Simulation summary

I-42d copper indium diselenide (103) on I-42d copper indium sulfide (103), coincidence cell 3
functional: hybrid DFT (HSE06)
remark: not checked against measurements
valence band lineup (CuInSe2 measured from CuInS2): 0.20 eV
conduction band lineup (CuInSe2 measured from CuInS2): -0.26 eV
experiment: the interface of CuInS2 with CuInSe2 (chalcopyrite): valence band offset 0.87 eV (in size, XPS)

nickel antimonide/InGaP2(110) interface
functional: r2SCAN with HSE06 band edges
remark: this method failed a lab check: a barrier's change between two contacts on one III–V crystal; this method failed a lab check: a barrier's change between two nitrides or other such compounds on Si or Ge
n-type SBH: 0.85 eV
p-type SBH: 0.89 eV

diplatinum silicide/aluminum nitride (000-1) interface
functional: DFT (r2SCAN)
interfacial energy per unit area (γ_int): 1.98 J/m²

Zr2Si on 3C-SiC(110)
functional: r2SCAN with HSE06 band edges
remark: this method failed its lab check
n-type SBH: 0.60 eV
p-type SBH: 1.62 eV

iron monostannide/AlGaAs2(110) interface
functional: r2SCAN with HSE06 band edges
remark: this method failed its lab check
n-type SBH: 0.86 eV
p-type SBH: 0.88 eV

Fm-3m NiO(100) on R3m GeTe(11-20)
functional: r2SCAN+rVV10 with HSE06 band edges
valence band lineup (NiO measured from GeTe): -1.19 eV
conduction band lineup (NiO measured from GeTe): 2.74 eV

P-31m calcium metaantimonate (10-12)/P2_1 HZO(001) [ferroelectric hafnia (100)] interface
functional: r2SCAN+rVV10
ideal work of separation (W_sep): 1.47 J/m²
shortest interatomic distance across the interface: 2.04 Å
interface dipole: 0.36 eV

gallium telluride monolayer on a nickel monoaluminide (110) electrode
functional: r2SCAN+rVV10
unrelaxed work of adhesion: 0.518 J/m²
interlayer distance: 2.729 Å
WF of the contact: 4.880 eV
vacuum level with the sheet relative to that without it: -0.882 eV

ruthenium(0001) coating on B-type pentoxide-structured tantalum pentoxide (111)
functional: r2SCAN+rVV10
interfacial distance: 1.91 Å

TiPdGe on Si(110)
functional: r2SCAN with HSE06 band edges
remark: this method failed its lab check
n-type SBH: 0.57 eV
p-type SBH: 0.55 eV

I4/mmm Ba2SnO4(001) on Pa-3 RuS2(100)
functional: r2SCAN+rVV10
ideal work of separation (W_sep): 0.55 J/m²
shortest interatomic distance across the interface: 3.23 Å
interface dipole: -1.02 eV

potassium(110) coating on Ti-terminated 211 MAX-structured Ti2AlN(0001)
functional: r2SCAN+rVV10
separation work: 1.16 J/m²
W_adh (upper limit 2 × metal surface energy): 0.26 J/m²
contact angle θ: 0 degrees
interfacial distance: 3.24 Å

Pm-3m TmIn3(100)/C2/c gadolinium niobate (110) interface
functional: r2SCAN+rVV10
remark: this method failed a lab check: work of separation
ideal work of separation (W_sep): 1.32 J/m²

crystalline NbZrN2 on amorphous ZrO2 with 4.5 O/nm² between them
functional: DFT (r2SCAN)
remark: a learned potential made the glass; this method failed its lab check
metal gate effective work function: 4.273 eV

cobalt(0001) coating on matlockite-structured lanthanum oxychloride (001)
functional: r2SCAN+rVV10 with HSE06 band edges
n-type SBH: 1.68 eV

F-43m AlP(110) on Pnma Ca3SiO(100)
functional: r2SCAN+rVV10 with HSE06 band edges
valence band lineup (AlP measured from Ca3SiO): -1.79 eV
conduction band lineup (AlP measured from Ca3SiO): -0.08 eV

PbHfO3/Sr0.5Pb0.5Hf0.5Sn0.5O3 on PbHfO3(001)
functional: a dielectric-dependent hybrid + SOC
valence band lineup (PbHfO3 measured from Sr0.5Pb0.5Hf0.5Sn0.5O3): 0.193 eV
calculated Eg(PbHfO3): 3.484 eV
calculated Eg(Sr0.5Pb0.5Hf0.5Sn0.5O3): 4.607 eV

P-3m1 silver subfluoride (01-11)/P-3m1 magnesium bromide (0001) interface
functional: r2SCAN+rVV10
shortest interatomic distance across the interface: 3.07 Å
interface dipole: 0.73 eV

Pbcn ditungsten carbide (101)/F-43m aluminum antimonide (110) interface
functional: r2SCAN+rVV10
remark: this method failed a lab check: work of separation
ideal work of separation (W_sep): 2.36 J/m²

interfacial boron impurity on silicon lattice sites, CoSi2(001) on Si(001), sevenfold interface, areal density 1.69 × 10¹⁴ cm⁻²
functional: hybrid DFT (HSE06)
remark: another sort of site lies lower; the contact is strongly strained; the reference site may not be converged; an idealized interface; the same calculation in r2SCAN failed its lab check
E(impurity at interface) − E(impurity in bulk Si): -0.48 eV
E(solute at interface) − E(solute in bulk CoSi2): -1.21 eV
relative solute energy in bulk CoSi2 (solute in bulk Si taken as zero): 0.74 eV

Fm-3m aluminum(111)/P-1 In4Sn3O12(001) interface
functional: r2SCAN+rVV10
remark: this method failed a lab check: work of separation
ideal work of separation (W_sep): 2.45 J/m²

gold(001) coating on spinel-structured zinc aluminate (001)
functional: r2SCAN+rVV10
remark: this method failed a lab check: a work of adhesion's change between two substrates
separation work: 0.77 J/m²
W_adh (upper limit 2 × metal surface energy): 0.77 J/m²
contact angle θ: 116 degrees

PtSn4/gallium arsenide (001) interface
functional: r2SCAN with HSE06 band edges
remark: this method failed its lab check
n-type SBH: 0.69 eV
p-type SBH: 0.53 eV

tungsten diphosphide/cadmium selenide (000-1) interface
functional: r2SCAN with HSE06 band edges
remark: this method failed its lab check
n-type SBH: 0.18 eV
p-type SBH: 1.23 eV